Simulation summary

Formula	Symmetry	System	Functional	Mean transverse strain [%]
ScAl2N3	P-6m2	-1.5% uniaxial strain along [1-100]	DFT-HSE06	0.541
In3Al2Sb2As3	R3m	-2% uniaxial strain along [1-100]	DFT-r2SCAN	0.565
LaPdSi	I4₁md, tetragonal	uniaxial strain ∥ [110]: +2.25%	DFT-r2SCAN	-0.723
CaAuAs	P-6m2	+4.5% uniaxial strain along [1-100]	DFT-r2SCAN	-1.388
GeBiTe₃	R3̄, rhombohedral	uniaxial strain ∥ [11̄00]: +4.5%	r²SCAN+D3(BJ)	-1.509
GeSi4C4Sn	I-4	-0.75% uniaxial strain along [001]	DFT-r2SCAN	0.205
Zr2SnS2Se4	P3m1	-1.2% uniaxial strain along [11-20]	r²SCAN+D3(BJ)	0.268
CuAuSn	I4/mmm, tetragonal	uniaxial strain ∥ [110]: +1.5%	DFT-r2SCAN	-0.501
Sc4In3N7	R3m	-1.5% uniaxial strain along [0001]	DFT-r2SCAN	0.297
B₂PAs	I4̄2d, tetragonal	uniaxial strain ∥ [110]: -3%	DFT-r2SCAN	0.344
Na2Bi2O2SSe	P4mm	-0.75% uniaxial strain along [001]	DFT-r2SCAN	0.167
Zn₂SiO₄	I4̄2m, tetragonal	uniaxial strain ∥ [001]: +0.5%	DFT-r2SCAN	-0.211